When HF-mediated Si–Ge bond scission in the SiGe model cluster Si(OH)<sub>3</sub>-Ge(SiH<sub>3</sub>)<sub>3</sub> in water (1 M etchant, 3 more waters treated explicitly, associative channel) is calculated with r2SCAN-D4/SMD//B3LYP-D4 (remark: this method missed its lab check; ωB97M-V's barriers for Ge and SiGe are far above those from measured etch rates), the Gibbs free energy barrier at 25 °C (largest rise from the reactants or any preceding minimum) is 51.1 kJ/mol and the log10 of the reaction rate per bond in 1/s from the Eyring equation at 25 °C with 1 M etchant is 3.8. When *Si<sub>2</sub>H<sub>6</sub> → *SiH<sub>3</sub>SiH<sub>2</sub> + *H on Ru(10-15) predosed with oxygen to 8.9 atoms nm⁻² (1.35 nm² surface supercell) is calculated with optB88-vdW//rev-vdW-DF2 (remark: the same calculation in rev-vdW-DF2 missed its lab check on clean surfaces' barriers; the layer rearranges into a higher form than its reference, and a lower one may exist; an adsorbate has partly split; an adsorbed state may be short-lived; the search may have missed a lower arrangement of the layer; the barrier may be too low, as DFT didn't follow the whole path), the reverse activation barrier from the separately adsorbed products is 0.99 eV. When the gas-phase ion-pair formation e⁻ + Nb(O)HEt2 → Nb(O)Et2⁺ + H⁻ + e⁻ is calculated with B2GP-PLYP-D3(BJ)//ωB97X-D3(BJ) (remark: not checked against measurements), the reaction threshold energy from thermochemistry at 0 K is 8.83 eV. When a Zn atom (bonded to 4 O; to 5 O without the defect; 2.28 Å from the defect) at an O vacancy holding one H (charge +1; as H on metal; the missing O was bonded to 1 In, 1 Ga and 2 Zn; nearest metals In at 2.0 Å, Zn at 2.1 Å, Zn at 2.3 Å, Ga at 2.5 Å and In at 3.6 Å) in amorphous In-Ga-Zn oxide (In:Ga:Zn = 3:2:1) is calculated with HSE06 on r2SCAN geometries (remark: such values missed their lab check; a learned potential made the glass; includes a lasting rearrangement of the glass), the nuclear quadrupole coupling constant C_Q of ⁶⁷Zn is 16.6 MHz. When the reaction O(surface) + H2S(g) → S(surface) + H2O(g) on previously adsorbate-free noncrystalline InGaZnO<sub>4</sub> surface in which 7.7 oxygen atoms per nm² have been exchanged for sulfur (surface unit cell of 1.16 nm²) is calculated with HSE06//r2SCAN+rVV10 (remark: not checked against measurements; a rebuilt layer, which a real surface needn't reach; one patch of a glass that a learned potential made; the slab may be too thin), the mean energy change of the reaction on going from zero to this coverage is -1.05 eV and the mean reaction energy between 6.0 nm⁻² and this coverage is -0.86 eV. We ran RPBE ΔSCF on r2SCAN+rVV10 geometries on a surface Ta atom (bonded to 5 N, and to Si of the adsorbate; 0.5 Å below the adsorbate-free surface's top heavy atom) beside reacted SiI4 (split into I2Si (on Ta) and 2 × I (on Ta)) on bare cubic TaN(100), distorted (coverage 0.65 per nm²) (remark: its lab check passed, but had no case like this; the thin slab distorts; the surface is metastable, as it has a lower form; the slab is probably too thin, so it may be 0.4 eV off; its calibration, in a metal, may not carry over; other products may be lower) and found that its Ta 4f7/2 binding energy (referenced to the Fermi level, calibrated to one measured line) is 23.44 eV. When the band of the symmetric Si-F stretch of F bonded to Mo and Si (one mode per cell) at the reacting site before the step F* + SiF3* → SiF4 (earlier: SiF4 dissociates at its bond to F) on Mo(110) (clean) (1.1 nm² supercell) is calculated with r2SCAN+rVV10, the d<sub>avg</sub> of the bonds involved in the stretching mode is 1.669 Å and the bond-parallel Cartesian force constant k<sub>∥</sub> between the two bonded atoms is 16.9 eV/Å². We ran transition-state theory with Eckart tunneling on ωB97M-V//ωB97X-D3(BJ) on the gas-phase protolysis GaClF2 + HCl → GaCl2F + HF (remark: this method missed its lab check on rates; overstated, as the saddle lies below the reactants) and found that its log10(k<sub>∞</sub>/cm³ molecule⁻¹ s⁻¹) at 100 °C is -9.7, its log10(k<sub>∞</sub>/cm³ molecule⁻¹ s⁻¹) at 200 °C is -10.2, its log10(k<sub>∞</sub>/cm³ molecule⁻¹ s⁻¹) at 300 °C is -10.7 and its log10(k<sub>∞</sub>/cm³ molecule⁻¹ s⁻¹) at 400 °C is -10.9. When a nearest-neighbor Nb<sub>Zr</sub>–F<sub>O</sub> pair in monoclinic ZrO<sub>2</sub> (P2<sub>1</sub>/c) (charge +1, spin 1/2, on the O site with 3 Zr at a mean 2.09 Å, about C1 symmetry, nucleus: Zr with 7 O at 2.05 to 2.26 Å, 3.4 Å from the atom with the most spin) is calculated with HSE06 (remark: hardly checked against measurements for such a metal; the isotropic part lacks core polarization), the anisotropic component (A∥ − A<sub>iso</sub>)/2 of the ⁹¹Zr hyperfine tensor is -0.62 MHz. When NbN (Fm-3m) (strained along the (110) plane normal, no lateral cell relaxation) is calculated with r²SCAN (remark: in r2SCAN the structure is unstable, or nearly so, even before it's strained), the volume strain ε<sub>V</sub> in tension at ε = 18% is 18.0 %, the volume strain ε<sub>V</sub> in tension at ε = 21% is 21.0 %, the volume strain ε<sub>V</sub> in tension at ε = 24% is 24.0 %, the volume strain ε<sub>V</sub> in tension at ε = 27% is 27.0 %, the volume strain ε<sub>V</sub> in tension at ε = 30% is 30.0 % and the volume strain ε<sub>V</sub> in tension at ε = 33% is 33.0 %. When the aqueous cleavage of the Si-H bond of Si(SiH3)F2-H (a cluster model of silicon) by OH⁻ with N(CH3)4⁺ (3 further explicit waters, etchant at 1 mol/L, its parts already together, associative path) is calculated with ωB97M-V/C-PCM//B3LYP-D4 (remark: this method missed its lab check; no saddle was found, so a constrained structure stands in for it; in ωB97M-V/SMD it lies below a neighboring minimum, so is no barrier from that side), the ΔG<sub>TS2</sub> relative to the free reactants (Si-H breaking, T = 25 °C) is -3.6 kJ/mol. When a Zn atom (bonded to 4 O; 3.53 Å from the defect) at an O vacancy holding two H (charge +2; as one H on metal and a hydroxyl; the missing O was bonded to 1 Ga and 3 Zn; nearest metals Ga at 1.6 Å, Zn at 2.1 Å, Zn at 2.1 Å, Zn at 2.6 Å and In at 3.4 Å) in amorphous phase of In-Ga-Zn-O with 1:3:6 cation stoichiometry is calculated with LAK on r2SCAN geometries (remark: such values missed their lab check; a learned potential made the glass; the sign means little, as η is near 1), the nuclear quadrupole coupling constant C_Q of ⁶⁷Zn is 12.4 MHz. When a nearest-neighbor S<sub>O</sub>–S<sub>O</sub> pair in B4 ZnO (charge +1, spin 1/2, about Cs symmetry, nucleus: O with 4 Zn at 1.93 to 1.99 Å, 3.36 Å from the atom with the most spin, mean of 2 alike) is calculated with HSE06 (remark: this charge is never the stable one), the p-orbital spin population in the atom's PAW sphere is 0.035 electrons. When W<sub>Al</sub> in wurtzite AlN (charge 0, spin 3/2, about Cs symmetry, nucleus: N with 3 Al at 1.86 to 1.88 Å and 1 W at 2.18 Å, 2.18 Å from the atom with the most spin) is calculated with DD-PBE0 on HSE06 geometries (remark: the ground state is unsure), the isotropic hyperfine parameter A<sub>iso</sub> of ¹⁴N is 7.65 MHz, the ¹⁴N dipolar HFCC A<sub>dip</sub> (A∥ = A<sub>iso</sub> + 2A_dip) is 0.54 MHz, the e²Qq/h (¹⁴N) is 0.22 MHz and the spin density integrated over the atom's Voronoi cell is 0.146 electrons. We ran r2SCAN-D4/SMD//B3LYP-D4 on GeH(GeH<sub>3</sub>)<sub>2</sub>-GeH<sub>3</sub> + HF + H<sub>3</sub>O⁺ in water, Ge-Ge bond cleavage (cluster model of germanium) (3 additional explicit solvent waters, etchant standard state 1 mol/L, etchant pieces together from the start, dissociative) (remark: this method missed its lab check) and found that its Gibbs energy of the first transition state relative to the separated reactants (Ge-Ge breaks and 2 H transfers, 25 °C) is 165.1 kJ/mol, its Gibbs free energy of the intermediate (bond cleaved, nothing in its place) relative to the separated reactants at 25 °C is 132.0 kJ/mol and its ΔG<sub>PC</sub> relative to isolated reactants (T = 25 °C) is 43.0 kJ/mol. When the gas-phase dissociative ionization e⁻ + Ni(CO)(PF3) → Ni(CO)⁺ + PF3 + 2 e⁻ is calculated with CCSD(T)//ωB97X-D3(BJ) (remark: not checked against measurements; some of this molecule's thresholds have a large triples correction), the reaction threshold energy from thermochemistry at 0 K is 9.42 eV. We ran LAK on r2SCAN geometries on ZnSe (F-43m) with I on 6.25% of the Se sites (1.4×10²¹ cm⁻³) (periodic array of neutral dopants, at the undoped r2SCAN lattice, no spin-orbit coupling) (remark: not checked against measurements) and found that its penetration of the Fermi level into the rigid conduction band of the undoped host filled with as many electrons is 1.238 eV and its electronic density of states at E<sub>F</sub> from the undoped band structure, rigidly filled with the same number of conduction electrons is 6.2e+21 per eV per cm³. We ran harmonic transition-state theory on optB88-vdW//rev-vdW-DF2 on the reaction SiH2Cl2* → SiHCl2* + H* on Si-terminated CoSi2(111) precovered with 3.4 acac per nm² (1.49 nm² cell, acac: acetylacetonate) (remark: the same calculation in rev-vdW-DF2 missed its lab check on clean surfaces' barriers; the layer has a lower arrangement that the search missed; the surface itself rearranges; counts from the reactant's rearranged layer; the top may be too high, as its layer is in a higher form than the reactant's) and found that its log10 of the reactive sticking coefficient at 300 °C, neglecting site blocking by the layer is -5.5. We ran ωB97M-V/SMD//B3LYP-D4 on the third transition state in the aqueous cleavage of the Ge-Ge bond of Ge(OGeH3)2(GeH3)-GeH3 (a cluster model of germanium under its native oxide) by water (3 further explicit waters, in pure water, associative path; at this point: H transfer) and found that its charge of the central Ge in Knizia's intrinsic atomic orbital scheme is 1.32 e and its partial charge on the leaving germanium from intrinsic atomic orbital analysis is -0.18 e. We ran PBE0-D3(BJ)//ωB97X-D3(BJ) on the gas-phase dissociation Hf(OMe)4(PMe3) → Hf(OMe)4 + PMe3 (remark: not checked against measurements) and found that its bond dissociation energy D_0 is 0.53 eV. When an O atom (bonded to 2 Ga and 1 Zn; 3.63 Å from the defect) at an O vacancy holding one H (charge -1; as H on metal; the missing O was bonded to 2 Ga and 1 Zn; nearest metals Ga at 1.8 Å, Ga at 1.9 Å, Ga at 3.1 Å, Ga at 3.1 Å and Zn at 3.3 Å) in amorphous Ga-Zn oxide (Ga:Zn = 2:1) is calculated with LAK on r2SCAN geometries (remark: such values missed their lab check; a learned potential made the glass; metals trap two of the electrons), the electric quadrupole coupling constant C_Q of the O-17 nucleus is 4.66 MHz. When the band of the C-H stretch of CH3 bonded to two Si (the 2nd highest in wavenumber of 3 such; one mode per cell) at the reacting site after the step SiMe3(NMe2) → SiMe3* + NMe2* on bare β-Si3N4(0001) (1.5 nm² cell) is calculated with rev-vdW-DF2 (remark: not checked against measurements; the product may have lower forms), the infrared band strength per cell for out-of-plane polarisation is 6.5 km/mol. We ran r²SCAN on a (111)-oriented CdS surface (F-43m) (20.4 Å thick slab, stepped cut, 8.31 × 8.31 Å surface cell, γ = 60°, Cd atom 2.01 Å below the topmost atom on one of the two faces) (remark: may depend on the slab's thickness) and found that its q<sub>Bader</sub> is 0.89 e and its minimum Cd-S distance is 2.474 Å. We ran r2SCAN ΔSCF on r2SCAN+rVV10 geometries on an O atom (bonded to 2 O) of intact adsorbed O3 on bare (10-10) face of GaN (adsorbed at an areal density of 1.01/nm²) (remark: not checked against measurements; at best metastable, as a reacted form is lower; less sure, as electrons probably drifted into a level that the hole pulls down) and found that its O 1s BE shift relative to gas-phase O<sub>3</sub>, O bonded to 2 O is -8.99 eV and its O 1s final-state (relaxation) shift relative to O bonded to 2 O in gas-phase O<sub>3</sub> is -3.42 eV. We ran r²SCAN on F-43m BAs containing 5.7×10²⁰ cm⁻³ of Sn_B defects (1.56% of B sites) (neutral dopants in a periodic supercell, undoped r2SCAN lattice parameters, without SOC) (remark: not checked against measurements) and found that its doped-to-undoped band velocity ratio at the Fermi surface, corrected for supercell band folding is 0.98, its fraction of spectral weight remaining in the unfolded band at the Fermi surface (FS) is 81 %, its relative Sn weight in the band's Fermi-surface states is 5.0 % and its host band weight on the substitution site before doping (at the Fermi surface) is 0.7 %. When Br<sub>O</sub> in β-Ga<sub>2</sub>O<sub>3</sub> (C2/m) (O site with 3 Ga ligands, mean bond length 1.91 Å, net spin moment 0 μB when the charge is +3 and 1 μB when it is +2) is calculated with DD-r2SCAN (remark: one charge is never the lowest (negative U)), the mass-weighted atomic displacement between the relaxed +3 and +2 charge states is 6.11 amu^½ Å and the largest atomic displacement between the +3 and +2 charge states is 0.69 Å. We ran r2SCAN-D4//ωB97X-D3(BJ) on the ligand-exchange pathway from TiH<sub>3</sub>Cl + SiH<sub>4</sub> to TiH<sub>4</sub> + SiH<sub>3</sub>Cl in the gas phase (remark: not checked against measurements) and found that its enthalpy change from reactants to products at 298 K is 137.1 kJ/mol. When polar orthorhombic (Pca21) HfO2 with Y on 6.25% of the cation sites and compensating vacancies on 1.56% of the O sites ((111) film at +3% biaxial strain, one quasi-random Hf30Y2O63 cell, uniform polarization reversal with oxygen crossing the cation planes, through Pbcm) is calculated with r²SCAN (remark: not checked against measurements), the polarization switching barrier is 197.6 meV per formula unit, the ΔE(reversed − initial), same dopant site occupancy is -3.3 meV per formula unit and the spontaneous polarisation along c, taken as half the switched charge is 76.8 μC/cm2. We ran optB88-vdW//rev-vdW-DF2 on RhCp(CO)2 adsorbed on Rh(100) (remark: the same calculation in rev-vdW-DF2 missed its lab check on binding energies; an adsorbate's ring lies on the surface, and has nearly left its metal) and found that its Gibbs free energy change on adsorption (harmonic) at 200 °C and 10 Pa is -2.59 eV, its Gibbs free energy change on adsorption (harmonic) at 300 °C and 10 Pa is -2.28 eV and its Gibbs free energy change on adsorption (harmonic) at 400 °C and 10 Pa is -1.98 eV. We ran RPBE//rev-vdW-DF2 on the reaction Si2Cl6* → 2 SiCl3* on Ni-terminated δ-Ni2Si(100) (axes b < a < c) precovered with 1.9 CH2CHCH2 per nm² (1.05 nm² surface supercell) (remark: the barrier may be too high, as the path starts above the reactants' lowest state; the layer rearranges into a higher form than its reference, and a lower one may exist; the reactant is unbound in this method, so this means little) and found that its transition-state energy relative to the adsorbed reactant is 2.00 eV. When the elementary step Ti(CH<sub>3</sub>)Cl<sub>3</sub>* + * → Ti(CH<sub>2</sub>)Cl<sub>3</sub>* + H* on Al<sub>3</sub>Ti(110) with Al termination is calculated with harmonic transition-state theory on rev-vdW-DF2 (remark: this method missed its lab check on barriers), the log10 k<sub>fwd</sub> (s⁻¹) at 200 °C is 0.7, the log10 k<sub>fwd</sub> (s⁻¹) at 300 °C is 2.8, the log10 k<sub>fwd</sub> (s⁻¹) at 400 °C is 4.4, the log10 of the reverse rate constant in s⁻¹ at 300 °C, per site at unit coverages is 5.8 and the reactive sticking coefficient at 300 °C (log10) is 0.0. We ran HSE06 on a nearest-neighbor V<sub>O</sub>–Ti<sub>Mg</sub> pair in rocksalt MgO (charge 0, spin 1, about C4v symmetry, nucleus: Mg with 6 O at 2.09 to 2.11 Å, 3.07 Å from the atom with the most spin, mean of 4 alike) (remark: the isotropic part lacks core polarization) and found that its isotropic hyperfine constant a(²⁵Mg) is -0.34 MHz and its ²⁵Mg axial hyperfine parameter b (A∥ = a + 2b) is -0.14 MHz.